{"formula": "Cs2HO3P", "sg": "Pnma, No. 62", "xc": "r2SCAN shifted to the HSE06 gap", "zero-frequency electronic refractive index": 1.60, "ion-clamped dielectric constant": 2.56, "index of refraction at 589 nm": 1.61, "static electronic birefringence": 0.008, "optical anisotropy Δn (589 nm)": 0.010, "V-number": 58}